DFT results

## NbIrTi6Sr16O32 (space group P-1, No. 2)
r²SCANh results
volume per atom: 14 A^3/atom

## InTe3 (space group P-3m1, No. 164)
r²SCAN+rVV10 results
volume per atom: 35 A^3/atom